First-principles data

rhombohedral GaIr₃Ca₂ in R3̄m, rhombohedral by DFT (r2SCAN) → nearest-neighbour Ir–Ga distance 2.59 Å, nearest-neighbour Ca–Ir distance 3.02 Å
monoclinic W₂FeNaO₈ in P2/c, monoclinic by r2SCAN+U → average QTAIM atomic volume of Na 8.1 Å3, average QTAIM atomic volume of Fe 7.7 Å3, average QTAIM atomic volume of W 8.9 Å3, average QTAIM atomic volume of O 13.4 Å3
orthorhombic Ru₂MnCr in Amm2, orthorhombic by DFT (r2SCAN) → mean net atomic charge of Cr from Bader analysis 0.61 e, mean net atomic charge of Mn from Bader analysis 0.41 e, mean net atomic charge of Ru from Bader analysis -0.51 e
orthorhombic In₂IrLa in Cmcm, orthorhombic by DFT (r2SCAN) → La 5d partial density of states at the Fermi level per eV per La atom 0.57, La 4f partial density of states at the Fermi level per eV per La atom 0.071, Ir 5d partial density of states at the Fermi level per eV per Ir atom 0.31, In 5s partial density of states at the Fermi level per eV per In atom 0.055, In 5p partial density of states at the Fermi level per eV per In atom 0.30
triclinic Ga₂CuSe₃S in P1, triclinic by DFT (r2SCAN) → mean net atomic charge of Cu from Bader analysis 0.53 e, mean net atomic charge of Ga from Bader analysis 1.11 e, mean net atomic charge of Se from Bader analysis -0.64 e, mean net atomic charge of S from Bader analysis -0.84 e
monoclinic InNiLa₄ in C2/c, monoclinic by DFT (r2SCAN) → DOS at EF 0.81 per eV per atom
trigonal Pd₂CsTe₃ in P3̄m1, trigonal by r2SCAN+rVV10 → hole effective mass in the ab plane 0.56 m₀, hole effective mass along [001] 1.1 m₀
hexagonal In₃Mn₂Hf₃ in P6̄2m, hexagonal by DFT (r2SCAN) → maximum ρλ over the transport axes 35.8 ×10⁻¹⁶ Ω m², degree of spin polarization of the current 33 %
orthorhombic Ni₄Sc₂YGe₄ in Immm, orthorhombic by DFT (r2SCAN) → average QTAIM atomic volume of Y 14.8 Å3, average QTAIM atomic volume of Sc 10.6 Å3, average QTAIM atomic volume of Ni 14.2 Å3, average QTAIM atomic volume of Ge 19.2 Å3
tetragonal In₂Se₂S in I4₁md, tetragonal by r2SCAN+rVV10 shifted to the HSE06 gap → zero-frequency electronic refractive index 2.28, ε_inf 5.21, optical constant n at 589 nm 2.45, Δn (long-wavelength limit) 0.020, birefringence Δn at 589 nm 0.018, direct absorption edge (α = 1 μm⁻¹) 2.39 eV
Ti2ICl5 in Amm2 by r2SCAN+U+rVV10 shifted to the HSE06 gap → refractive index n along [100] at λ = 589 nm 2.26, refractive index n along [010] at λ = 589 nm 1.96, refractive index n in the crystallographic c direction at λ = 589 nm 2.12
orthorhombic SnLa₃O in Imm2, orthorhombic by r2SCAN+rVV10 → La 5d partial density of states at the Fermi level per eV per La atom 1.00, La 4f partial density of states at the Fermi level per eV per La atom 0.12, Sn 5s partial density of states at the Fermi level per eV per Sn atom 0.015, Sn 5p partial density of states at the Fermi level per eV per Sn atom 0.31, O 2p partial density of states at the Fermi level per eV per O atom 0.053
tetragonal ZnBaAsF in P4/nmm, tetragonal by DFT (r2SCAN) → barium 5p occupation number per atom 6.0, barycentre of the filled part of the Ba 5p band referenced to the valence band edge Ev -13.12 eV, zinc 3d occupation number per atom 10, barycentre of the filled part of the Zn 3d band referenced to the valence band edge Ev -7.14 eV, arsenic 4s occupation number per atom 1.8, barycentre of the filled part of the As 4s band referenced to the valence band edge Ev -10.41 eV
tetragonal EuSrCl₂F₂ in P4mm, tetragonal by DFT (r2SCAN) → μ_0M_s 0.69 T
tetragonal Pd₃SrB in I4mm, tetragonal by DFT (r2SCAN) → CIELAB lightness 77, colour parameter a* -1, colour coordinate b* 2, C*ab 2
tetragonal In₆ScLa in P4/mmm, tetragonal by DFT (r2SCAN) → indium 5s occupation number per atom 1.1, centroid of the occupied In 5s PDOS (EF = 0) -5.33 eV, indium 5p occupation number per atom 1.9, centroid of the occupied In 5p PDOS (EF = 0) -2.97 eV